Simulation summary

MgO (Fm-3m), Na on Mg's site next to a vacancy of O, charge 0, spin 1/2, about C4v symmetry, nucleus: Na with 5 O at 2.21 to 2.22 Å, part of the defect, 4.27 Å from the atom with the most spin
functional: HSE06
quadrupole coupling eQVzz/h of ²³Na: 4.26 MHz
field-gradient asymmetry η: 0.00
net spin on the atom (in its Voronoi cell): 0.107 electrons
net s spin on the atom (in its PAW sphere): 0.005 electrons
net p spin on the atom (in its PAW sphere): 0.007 electrons

α-quartz SiO₂ (P3₂21), Na–B defect pair (Naᵢ–B_{Si}), charge +1, spin 1/2, about C1 symmetry, nucleus: Na with 6 O at 2.20 to 2.62 Å, part of the defect, 2.26 Å from the atom with the most spin
functional: r²SCAN on HSE06 geometries
remark: not fully relaxed
quadrupole coupling eQVzz/h of ²³Na: -4.06 MHz
net spin on the atom (in its Voronoi cell): -0.002 electrons